DFT results

According to PBE0-D3(BJ)/SMD//B3LYP-D4 with no outer waters, the aqueous conversion of [Mg(HO2)(H2O)5]⁺ (octahedral, singlet, ligand bound by 1 O, protonated at O) to [Mg(HO2)(H2O)4]⁺ (trigonal bipyramidal, singlet, ligand bound by 1 O, protonated at O) (balanced by liquid water; ligand, in any protonation state: peroxide) (remark: not checked against measurements) has a ΔG°(25 °C) of 5.4 kJ/mol.

At the LC-ωPBE-D3(BJ)/SMD//B3LYP-D4 with no outer waters level, the aqueous conversion of [Cu(C2H7O7P2)(H2O)4]⁺ (octahedral, doublet, ligand bound by 1 alcohol OH and 1 phosphoryl O, protonated at coordinated alcohol O and phosphoryl O ×3) to [Cu(C2H7O7P2)(H2O)4]⁺ (square pyramidal, doublet, ligand bound by 1 phosphoryl O, protonated at alcohol O and phosphoryl O ×3) (ligand, in any protonation state: 1-hydroxyethane-1,1-diphosphonate) (remark: not checked against measurements) shows a ΔG°(25 °C) of 10.2 kJ/mol.

At the LC-ωPBE-D3(BJ)/SMD//B3LYP-D4 with no outer waters level, the aqueous conversion of [WO2(C2O4)(OH)(H2O)]⁻ (distorted octahedral, singlet, ligand bound by 2 carboxyl O) to [WO2(C2O4)(OH)]⁻ (trigonal bipyramidal, singlet, ligand bound by 2 carboxyl O) (balanced by liquid water; ligand, in any protonation state: oxalate) (remark: not checked against measurements) shows a ΔG°(25 °C) of 6.0 kJ/mol.

At the ωB97M-V/SMD//B3LYP-D4 with no outer waters level, the aqueous conversion of [HfF(H2O)7]³⁺ (dodecahedral, singlet) to [HfF(H2O)6]³⁺ (pentagonal bipyramidal, singlet) (balanced by liquid water) (remark: not checked against measurements) shows a ΔG°(25 °C) of 14.0 kJ/mol.

According to LC-ωPBE-D3(BJ)/SMD//B3LYP-D4 with no outer waters, the aqueous conversion of [WF6(H2O)] (capped trigonal prismatic, singlet) to [WF6] (octahedral, singlet) (balanced by liquid water) (remark: not checked against measurements) has a ΔG°(25 °C) of -15.3 kJ/mol.

At the ωB97M-V/SMD//B3LYP-D4 with no outer waters level, the aqueous conversion of [RuF3(OH)2(H2O)]²⁻ (octahedral, doublet) to [RuF3(OH)2]²⁻ (square pyramidal, quartet) (balanced by liquid water) (remark: not checked against measurements) shows a ΔG°(25 °C) of 45.4 kJ/mol.

According to r2SCAN-D4/SMD//B3LYP-D4 with no outer waters, the aqueous conversion of [Ni(C6H8N3O2)(H2O)3]⁺ (octahedral, triplet, ligand bound by 1 amine N, 1 carboxyl O and 1 ring N, protonated at ring N) to [Ni(C6H8N3O2)(H2O)2]⁺ (square pyramidal, triplet, ligand bound by 1 amine N, 1 carboxyl O and 1 ring N, protonated at ring N) (balanced by liquid water; ligand, in any protonation state: L-histidinate) (remark: not checked against measurements) has a ΔG°(25 °C) of 27.4 kJ/mol.

At the LC-ωPBE-D3(BJ)/SMD//B3LYP-D4 with no outer waters level, the aqueous conversion of [Ce(C6H4O2)(OH)(H2O)4] (distorted pentagonal bipyramidal, doublet, ligand bound by 2 phenolic O) to [Ce(C6H4O2)(OH)(H2O)2] (trigonal bipyramidal, doublet, ligand bound by 2 phenolic O) (balanced by liquid water; ligand, in any protonation state: catecholate) (remark: not checked against measurements) shows a ΔG°(25 °C) of -10.8 kJ/mol.